Simulation summary

We ran r2SCAN on a (010)-oriented surface of AgCdAlTe₃ (silver cadmium aluminum telluride) (Cm, No. 8) and found that its IP is 5.42 eV.
We ran r2SCAN on the sarcopside Fe₃(PO₄)₂ (100) surface and found that its IP is 5.16 eV.
When a (001)-oriented surface of NaCaSc₃Te₆ (sodium calcium scandium telluride) (C2, No. 5) is calculated with r²SCAN+rVV10, the IP is 2.82 eV.
When a (100)-oriented surface of BiInS₃ (bismuth indium sulfide) (P2₁/m, No. 11) is calculated with r²SCAN+rVV10, the IP is 6.27 eV.